{"formula": "Al3Co5Fe4", "sg": "No. 44", "xc": "EAM (force field)", "aggregate shear-wave velocity VS [km/s]": 3.156, "Debye characteristic temperature from elastic data [K]": 457.3}
{"formula": "Ti3ZnN", "sg": "P63/mmc", "case": "(10-10) surface, 14.7 Å film", "xc": "LDA", "work function Φ [eV]": 4.35}
{"formula": "AgCu6", "sg": "Immm", "case": "(100) surface, 5.3 Å film", "xc": "r2SCAN", "work function Φ [eV]": 4.39}
{"formula": "RhAg2Cl6", "sg": "No. 148", "case": "neutral Cl vacancy (V(Cl)), 36-atom cell", "xc": "rVV10", "density of states within about 0.4 eV of the Fermi energy [states/eV per atom]": 0.767}
{"formula": "Al3Y5C4", "sg": "No. 127", "case": "C-site B (B(C)) (next to 2 Al), 6.25% B", "xc": "PBEsol", "density of states within about 0.4 eV of the Fermi energy [states/eV per atom]": 0.349}
{"formula": "Ag2TcI6", "sg": "R-3", "case": "Sb substituting for Tc, 1 in 4", "xc": "r2SCAN", "density of states within about 0.4 eV of the Fermi energy [states/eV per atom]": 0.797}
{"formula": "BiCa2S (11-20) surface", "sg": "No. 166", "case": "4.0 Å film", "xc": "r2SCAN", "mean nearest-neighbor separation [Å]": 2.774, "distance between the top and bottom atomic planes of the slab [Å]": 1.755, "shortest interatomic distance [Å]": 2.686}
{"formula": "SnGa2Au2Sr", "sg": "No. 164", "xc": "r2SCAN", "average volume per atom [Å³ per atom]": 22.6}
{"formula": "V3S2", "sg": "I4/mmm", "case": "sheet, 2 layers", "xc": "r2SCAN+D3(BJ)", "density of states within about 0.2 eV of the Fermi energy [states/eV per atom]": 0.594}
{"formula": "Gd2SCl4", "sg": "C2/c", "case": "neutral Cl vacancy (next to 2 Gd), 28-atom cell, from the pure elements", "xc": "PBEsol", "formation energy E_f [eV]": 2.98}
{"formula": "SnGaAu4Sb2", "sg": "No. 139", "xc": "HSE06", "calculated bandgap [eV]": 0.00}
{"formula": "PtCo", "sg": "No. 164", "xc": "HSE06", "density of states within about 0.2 eV of the Fermi energy [states/eV per atom]": 0.380, "spin polarisation in the vicinity of the Fermi level [%]": -17.81, "maximum spin magnetic moment on a single atom [μB]": 2.287, "experimental value": "PtCo (CuAuI type, P4/mmm): ordered moment 1.6 μB (for Co, atomically ordered)"}
{"formula": "In2TeSe", "sg": "P-3m1", "case": "neutral Xe interstitial, 32-atom cell", "xc": "r2SCAN+D4", "calculated largest gap near EF [eV]": 0.360, "calculated ε(lowest unoccupied) − ε(highest occupied) [eV]": 0.360}
{"formula": "IrW", "case": "film, in (110) orientation,, about 8 Å thick ({100} on the underlying cubic axes)", "xc": "WC", "work function Φ [eV]": 4.94}
{"formula": "InAlO2", "sg": "R-3m", "case": "neutral Al vacancy, 28-atom cell", "xc": "HSE06", "calculated ε(lowest unoccupied) − ε(highest occupied) [eV]": 0.000}
{"formula": "In2ZnPdIr2Ti3", "sg": "No. 38", "xc": "PBEsol", "589 nm reflectivity [%]": 56.13, "real part of the complex refractive index at 589 nm": 3.338, "k (589 nm)": 3.408, "real part of the complex refractive index at 193 nm": 1.308, "k (193 nm)": 2.006}
{"formula": "IrFe4", "sg": "No. 87", "xc": "PBEsol", "aggregate shear-wave velocity VS [km/s]": 2.981, "Debye characteristic temperature from elastic data [K]": 435.0}
{"formula": "MnCr5Ta6", "sg": "No. 71", "xc": "PBEsol", "bulk elastic modulus [GPa]": 242}
{"formula": "cubic BaF2", "sg": "No. 225", "xc": "EV93", "calculated bandgap [eV]": 7.39, "experimental value": "band gap 10.6 eV"}
{"formula": "Y4SnC2Bi (11-20) surface", "sg": "No. 187", "case": "3.6 Å film", "xc": "r2SCAN+D3(BJ)-ATM", "remark": "doubtful: it includes the strain energy of another functional's geometry", "surface energy σ [J/m^2]": 1.04}
{"formula": "Zn4Pd5Pt4 (110) surface", "sg": "No. 87", "case": "6.8 Å film", "xc": "HSE06", "work function Φ [eV]": 4.91}
{"formula": "AgAlTe2", "sg": "I-42d", "case": "Mo substituting for Al, 1 in 8", "xc": "r2SCAN+rVV10", "ΔE_sub [eV]": 3.14}
{"formula": "Al5CuNi6", "sg": "No. 71", "xc": "r2SCAN", "density of states within about 0.4 eV of the Fermi energy [states/eV per atom]": 0.489}
{"formula": "ferropseudobrookite (Ti2FeO5)", "case": "(001) facet, 10.0 Å film", "xc": "HSE06", "surface energy σ [J/m^2]": 1.08}